At the GGA-PBE level, a SnPtTe4(100) slab [C2/m] (slab thickness = 16.4 Å) (remark: doubtful: it includes the strain energy of another functional's geometry) shows an E_surf of 0.02 J/m^2. At the GGA-PBEsol level, a B20 AuBe(001) slab (slab thickness = 11.6 Å) shows an E_surf of 1.33 J/m^2. At the GGA-PBE level, an AuCrO2(11-20) slab [R-3m] (slab thickness = 6.1 Å) shows an E_surf of 1.13 J/m^2. At the PET-OMAD-S (machine-learned potential) level, an In2GaAs2Sb(11-20) slab [P3m1] (slab thickness = 8.6 Å) shows an E_surf of 0.41 J/m^2. At the r²SCAN level, a NbMo2(10-10) slab [P-3m1] (slab thickness = 15.5 Å) shows an E_surf of 3.06 J/m^2. At the PET-OMat-S (machine-learned potential) level, the (11-20) surface of Ti4CdAlC2 [P-6m2] (4.6 Å film) shows an E_surf of 2.13 J/m^2. According to GGA-PBEsol, the (110) surface of MnFeNi [I4mm] (3.4 Å film) has an E_surf of 2.77 J/m^2. According to EAM (force field), the (10-10) surface of hcp Re [P63/mmc] (11.9 Å film) has an E_surf of 2.43 J/m^2. At the SevenNet-0 (machine-learned potential) level, the (010) surface of TaNb [Cmmm] (4.6 Å film) shows an E_surf of 2.19 J/m^2. At the GGA-PBE level, a WMoGe2Si2(110) slab [C2/m] (slab thickness = 12.2 Å) shows an E_surf of 1.76 J/m^2. According to PET-MAD-S 1.6 (machine-learned potential), the (111) surface of LaBi3 [Pm-3m] (5.8 Å film) has an E_surf of 0.44 J/m^2. According to r²SCAN, a WC(11-20) slab [P63mc] (slab thickness = 9.4 Å) has an E_surf of 2.16 J/m^2. In the lab, WC (P-6m2) shows a mean surface energy of 2.8 J/m². At the LDA level, the (11-20) surface of Al2PAs [R3m] (5.9 Å film) (remark: doubtful: it includes the strain energy of another functional's geometry) shows an E_surf of 1.09 J/m^2. At the GGA-PBEsol level, a LiFeP(100) slab [P4/nmm] (slab thickness = 7.4 Å) (remark: doubtful: it includes the strain energy of another functional's geometry) shows an E_surf of 1.85 J/m^2. At the SevenNet-l3i5 (machine-learned potential) level, a HgZnSSe(11-20) slab [P3m1] (slab thickness = 10.1 Å) shows an E_surf of 0.15 J/m^2. According to PET-OMat-S (machine-learned potential), a ZnHg2S2Se(11-20) slab [P3m1] (slab thickness = 6.2 Å) has an E_surf of 0.18 J/m^2.